Simulation summary

crystal  space group  theory  result
K<sub>3</sub>CePr<sub>2</sub>Se<sub>6</sub>  #12  r2SCAN+rVV10  average Bader volume per K atom 21.6 Å3; average Bader volume per Ce atom 21.5 Å3; average Bader volume per Pr atom 20.9 Å3; average Bader volume per Se atom 40.7 Å3
VWAs<sub>4</sub>  #8  r²SCAN  average Bader volume per V atom 9.9 Å3; average Bader volume per W atom 14.7 Å3; average Bader volume per As atom 18.7 Å3
Hf<sub>2</sub>RuRh  #225  r²SCAN  average Bader volume per Hf atom 13.1 Å3; average Bader volume per Ru atom 21.3 Å3; average Bader volume per Rh atom 20.6 Å3
SrGa<sub>2</sub>Ge<sub>2</sub>  #164  r²SCAN  average Bader volume per Sr atom 19.8 Å3; average Bader volume per Ga atom 19.3 Å3; average Bader volume per Ge atom 28.8 Å3